monoclinic InAlSe3 (space group Cc) | rMS-RPBEl | volume: 29.4 Å³ per atom
Hg2WO4 (space group C2/c) | DFT (PBEsol) | formation energy: -1.40 eV per atom [expt.: Hg2WO4 (phase not stated): formation enthalpy -958 kJ/mol (298 K)]
monoclinic TaV2CN2 (space group Cm) | r2SCAN meta-GGA | resistivity at 300 K: 46.5 μΩ cm
hexagonal Rb2NaP (space group P6_3/mmc), +1.5% (0001) biaxial strain | HSE06 hybrid DFT | calculated band gap: 0.80 eV
trigonal ordered TaW0.5Mo0.5N2 (space group P3m1) | PET-OMAD-S (machine-learned potential) | volume: 10.3 Å³ per atom
CdI2-type VTe2, +6.75% shear, axes [1-100] and [11-20] | HSE12s | net magnetic moment: 0.58 μB per atom
CrNiSe2 (space group P-31m) | PET-OMat-S (machine-learned potential) (remark: not the ground state; without LO-TO splitting) | highest zone-center phonon frequency: 213 cm⁻¹
ZnSe (space group R3m), +1% biaxial strain in the (0001) plane | PET-OMat-S (machine-learned potential) | lowest optical phonon at the zone centre (negative if imaginary): 43.79 cm⁻¹
gamma''-NbNi3, uniaxial strain ε = +1% along [110] | r2SCAN+SOC | density of states within about 0.2 eV of the Fermi level: 0.401 states/eV per atom | mean Fermi velocity: 4.163 10⁵ m/s | energy relative to the unstrained cell: 0.997 meV/atom | uniaxial stress, positive in tension: 2.616 GPa
monoclinic SnGe2 (space group C2/m) | SOGGA | volume: 26.2 Å³ per atom
B19 TiPt (space group Pmma), +1.12% shear, axes [100] and [010] | r2SCAN+rVV10 | density of states within about 0.2 eV of the Fermi level: 0.853 states/eV per atom | mean Fermi velocity: 3.737 10⁵ m/s | energy relative to the unstrained cell: 0.443 meV/atom | shear stress: 0.824 GPa
orthorhombic PtSi (space group Cmcm) | optB88-vdW | density of states within about 0.2 eV of the Fermi level: 0.328 states/eV per atom | mean Fermi velocity: 5.258 10⁵ m/s
Li2Ge4Sb5As (space group Cm) | r2SCAN-L | density of states within about 0.4 eV of the Fermi level: 0.123 states/eV per atom
rhombohedral AuLaO2 (space group R-3m), using the AgLaO2 cell parameters | DFT (PBEsol) (remark: without LO-TO splitting) | highest zone-center phonon frequency: 617 cm⁻¹
GeP2 (space group Pa-3) | optB88-vdW | calculated band gap: 0.00 eV
rhombohedral Sc2BiAs (space group R-3m) | HSE06 hybrid DFT | calculated band gap: 0.00 eV
trigonal MoPt2Au2 (space group P-3m1) | EAM (force field) (remark: without LO-TO splitting) | highest zone-center phonon frequency: 189 cm⁻¹
tetragonal ordered ZnSn0.5Si0.5As2 (space group I-42m), pressurized to 0.5 GPa | DFT-LDA (remark: doubtful: the gap is so narrow that the bands may be crossed or inverted) | calculated band gap: 0.09 eV
monoclinic Ir2PtCuAl2 (space group C2) | DFT (PBEsol) | resistivity at 300 K: 11.2 μΩ cm
hexagonal Nb4B2SnSe (space group P-6m2) | PBEsol+DMFT | largest lasting moment of a d shell in the paramagnet: 0.070 μB | largest instantaneous moment of a d shell: 1.708 μB | mass enhancement of the quasiparticles: 1.077
monoclinic ordered PbSe0.5S0.25Te0.25 (space group Pm) | DFT (PBEsol) | lowest optical phonon at the zone centre (negative if imaginary): -25.32 cm⁻¹
trigonal NiRe2O8 (space group P-3m1), biaxially strained by +3% in the (0001) plane, cell otherwise fixed | r2SCAN+rVV10 | largest spin moment on one atom: 1.730 μB | energy relative to the unstrained cell: 11.24 meV/atom | mean in-plane stress, positive in tension: 3.721 GPa
tetragonal ZrAu5Sb (space group P4/mmm) | r2SCAN meta-GGA | resistivity from phonons at 300 K (in the basal plane): 29.95 μΩ cm | resistivity from phonons at 300 K (along c): 49.35 μΩ cm | electron-phonon coupling constant λ: 0.764 | electrons' mean free path at 300 K: 3.875 nm
trigonal Sn2Se3 (space group P-3m1) | DFT-LDA | lowest optical phonon at the zone centre (negative if imaginary): 46.03 cm⁻¹